GGA-PBEsol gives TaWMoAs3 (space group R3) a lowest optical phonon at the zone centre (negative if imaginary) of 119.2 cm⁻¹, a resistivity from phonons at 300 K (in the basal plane) of 26.93 μΩ cm, a resistivity from phonons at 300 K (along c) of 12.92 μΩ cm, an electron-phonon coupling constant λ of 0.323 and an electrons' mean free path at 300 K of 6.201 nm.
MACE-MPA-0 (machine-learned potential) gives WMoVCrC2 (space group P4mm) a lowest optical phonon at the zone centre (negative if imaginary) of 103.3 cm⁻¹.
SevenNet-l3i5 (machine-learned potential) gives Ag5InO4 (space group P2/m, #10) (remark: doubtful: it relaxed to a cell whose proportions differ from the given one's by over 8%) a lowest optical phonon at the zone centre (negative if imaginary) of 27.28 cm⁻¹.
HSE gives potassium calcium bromide (space group Cmcm, #63) (-1.5% (001) biaxial strain) a lowest optical phonon at the zone centre (negative if imaginary) of 38.77 cm⁻¹.
GGA-PBEsol predicts that Li2MgGeTe4 (space group I-4, #82) (+1% (001) biaxial strain) has a lowest optical phonon at the zone centre (negative if imaginary) of 35.91 cm⁻¹, a mean electronic relative permittivity of 7.117 and a long-wavelength refractive index (mean over directions) of 2.668.
GGA-PBEsol predicts that ordered Cd0.25Hg0.75Te (space group I-42m, #121) (pressure: 1 GPa) has a lowest optical phonon at the zone centre (negative if imaginary) of 17.79 cm⁻¹.
r²SCAN predicts that ordered In0.8Al0.2P0.6Sb0.4 (space group Imm2, #44) (pressure: 4 GPa) has a lowest optical phonon at the zone centre (negative if imaginary) of 27.46 cm⁻¹.
HSE predicts that Y5InN6 (space group P2/m, #10) has a lowest optical phonon at the zone centre (negative if imaginary) of 90.73 cm⁻¹.